Calculated properties

DD-r2SCANH predicts that Cd6Se2TeS3 in P1 has a calculated bandgap of 1.87 eV. WC gives CsIrTe2 in R-3m (+0.75% uniaxial strain along [0001]) a calculated bandgap of 0.74 eV. HSE12 predicts that VMoGe4 in C2/m has a calculated bandgap of 0.00 eV. mBEEF predicts that Na3CdH5 in I4/mcm has a calculated bandgap of 3.68 eV. HSE06 gives NaBa2AgBr6 in R3 a calculated bandgap of 4.38 eV. HSE06 predicts that Cs3RbNa2As2 in P3m1 has a calculated bandgap of 0.73 eV. HSE06 predicts that In2Ga2PAs3 in P3m1 has a calculated bandgap of 0.49 eV. PBEsol+D3(BJ) gives Li2BaS2 in I4/mmm a calculated bandgap of 1.68 eV.